Simulation summary

* an isolated pair of neutral Pt atoms, lowest electronic state found: scalar-relativistic r2SCAN energy of the next electron configuration found above the lowest at 1.4 Å separation 0.95 eV, energy of the next electron configuration found above the lowest at 1.5 Å separation 0.99 eV, energy of the next electron configuration found above the lowest at 1.6 Å separation 0.80 eV, energy of the next electron configuration found above the lowest at 1.8 Å separation 0.48 eV, energy of the next electron configuration found above the lowest at 2 Å separation 0.32 eV, energy of the next electron configuration found above the lowest at 2.2 Å separation 0.23 eV
* InAs (F-43m) with Si on 1.56% of the As sites (2.8×10²⁰ cm⁻³), periodic array of neutral dopants, at the undoped r2SCAN+rVV10 lattice, no spin-orbit coupling: TASK on r2SCAN geometries (remark: not checked against measurements) folding-corrected band slope dE/dk at the Fermi surface relative to the undoped band's 0.97, spectral weight of the band crossing EF after unfolding 90 %, projection of the band onto Si atoms at the Fermi surface 3.5 %, projected weight of the undoped band on the atom to be replaced, at the Fermi surface 1.2 %
* amorphous In-Ga-Zn oxide (In:Ga:Zn = 3:1:2), O atom (bonded to 2 In and 1 Zn at 1.91 to 2.12 Å), defect-free, quenched sample 3: LAK on r2SCAN geometries (remark: such values missed their lab check; a learned potential made the glass; the sign means little, as η is near 1) C_Q (e²qQ/h) of ¹⁷O -2.84 MHz
* bilayer of WSSe (S-W-Se from the bottom) midway between AbA BcB and AbA CaC stacking, stacking written from the bottom layer up, anion sites capitalized: r2SCAN+rVV10 (remark: not checked against measurements) stacking energy relative to AbA BcB 16.71 meV per unit cell, interlayer separation measured between the facing planes of atoms 3.311 Å, change in electrostatic potential from the bottom vacuum to the top vacuum 1369.8 mV
* ruthenium aluminide in Pm-3m, No. 221, chlorine dopant on an aluminum site: r2SCAN meta-GGA (remark: not checked against measurements) E_f − E_f,min for Cl sites, Ru-rich limit bounded by zero native defect formation energy 0.00 eV, E_f − E_f,min for Cl sites, Al-rich limit bounded by zero native defect formation energy 1.60 eV, ΔEf relative to the most stable Cl site (midpoint chemical potentials) 0.65 eV
* amorphous In-Ga-Zn-O (In:Ga:Zn = 4:1:1), hydroxyl's O at interstitial H (charge -1; with two electrons trapped on metals): r2SCAN ΔSCF (remark: a learned potential made the glass; without the cell's charged background, about 0.2 eV higher per unit of positive charge; some sites may ionize in a larger cell; some sites aren't minima in HSE06; some sites include a lasting rearrangement of the glass; most sites are probably less stable than at charge +1) O 1s XPS binding energy shift from the oxygen average of the defect-free film, mean of the 3 sites coordinated to 1 In and 1 Ga 1.46 eV
* amorphous HfO2 with 6.7 OH per nm², reaction O-H* + HfCp2Cl2 → O-Hf(C5H5)Cl2* + CpH (HfCp2Cl2 = dichlorobis(cyclopentadienyl)hafnium) at a full inhibitor layer of acetylacetone (enol) (bound by Hacac + OH* → C5H7O2* + H2O; 3.3 per nm²), less one molecule per cell,, 1.19 nm² cell: r2SCAN+rVV10 (remark: not checked against measurements; from a constrained structure, not a true saddle; one patch of a glass that a learned potential made) transition-state level, with the zero of energy at the separated reactants 1.87 eV, activation energy from the adsorbed state 2.55 eV, transition-state destabilization by the inhibitor (positive if raised), inhibited minus uninhibited surface at their respective best sites 2.58 eV
* adsorbate-free GaAs(110), reaction PH3(g) → PH2* + H* (dissociative adsorption; PH2 goes to the Ga atom and H to the As atom) at two bonded surface atoms (bare Ga and bare As), in-plane supercell area 1.35 nm²: transition-state theory on rev-vdW-DF2//r2SCAN+rVV10 (remark: r2SCAN+rVV10 missed its lab check on barriers) lg(r/s⁻¹) per free surface site, gas → TS, 1 Torr, 400 °C -2.8, lg(r/s⁻¹) per free surface site, gas → TS, 1 Torr, 550 °C -1.8, lg(r/s⁻¹) per free surface site, gas → TS, 1 Torr, 700 °C -1.1, log10 of the rate constant in s⁻¹ from the adsorbed state at 400 °C 3.0, log10 of the rate constant in s⁻¹ from the adsorbed state at 550 °C 4.7, log10 of the rate constant in s⁻¹ from the adsorbed state at 700 °C 5.9
* wurtzite GaN in P63mc, N on Ga's site, charge +1, spin 1/2, about C3v symmetry, nucleus: Ga with 4 N at 1.91 to 2.04 Å, 2.91 Å from the atom with the most spin, mean of 3 alike: HSE06 hybrid DFT (remark: the isotropic part lacks core polarization) principal value of A(⁶⁹Ga) closest to zero 51.9 MHz, ⁶⁹Ga principal hyperfine coupling constant (second largest in magnitude) 52.6 MHz, ⁶⁹Ga principal hyperfine coupling constant (largest in magnitude) 77.8 MHz
* Rh(CH2CHCH2)3/purge/SiH2Cl2/purge sequence for thermal RhSi ALD on MnP-structured RhSi(011) with Si termination (cell axes b < a < c), doses: 10 Pa for 2 s then 100 Pa for 10 s, with 5 s purges: a mean-field microkinetic model on optB88-vdW//rev-vdW-DF2 (worse than guessing on published processes) (remark: this model missed its lab check; growth from the precursor alone may be false; the precursor already loosens a ligand as it lands; the model has no sink for the precursor's carbon, so any that stays limits growth; some by-products' volatility is assumed; self-limited growth, off the film's composition, with solid C favoured) net Rh growth per cycle at 300 °C 2.0 atoms/nm², net Si growth per cycle at 300 °C 0.22 atoms/nm²
* alpha-GeTe in R3m, interstitial Al: r2SCAN+rVV10 with HSE06 band edges (remark: a charge may not be stable; a lower state may be missing; spin-orbit coupling matters here, and is left out; this method missed its lab check) trap level Et − Ev (3+/+) 0.16 eV, trap depth Ec − Et (3+/+) 0.56 eV
* Pca2_1 HfO2:(Y,Ti) with 6.25% Y and 3.12% Ti on the cation sublattice and 1.56% charge-compensating V_O on the O sublattice, all stresses relaxed to zero, one SQS model Hf29Y2TiO63, homogeneous (not domain-wall) switching with polar and spacer layers swapped: HSE06 on r2SCAN+rVV10 geometries (remark: another path to the same state is lower) theoretical energy gap (at the transition state) 4.91 eV